DFT results

## palladium nickel silicide PdNiSi2 (Pmc2_1, No. 26), (100) biaxial strain, ε∥ = +3%, ε⊥ = 0
MACE-MPA-0 (machine-learned potential) results
energy relative to the unstrained cell: 23.91 meV/atom
mean in-plane stress, positive in tension: 8.810 GPa

## wurtzite SiGe (P63mc), +2% uniaxial strain along [1-100], other dimensions held
DFT (r2SCAN) results
energy relative to the unstrained cell: 4.640 meV/atom
uniaxial stress, positive in tension: 3.438 GPa

## Ge3Si (P-6m2), +3% uniaxial strain along [0001], other dimensions held
PET-OMAD-S (machine-learned potential) results
energy relative to the unstrained cell: 8.568 meV/atom
uniaxial stress, positive in tension: 4.052 GPa

## wurtzite AlN (P63mc), -0.75% biaxial strain in the (0001) plane
DFT (r2SCAN) results
energy relative to the unstrained cell: 1.821 meV/atom
mean in-plane stress, positive in tension: -3.784 GPa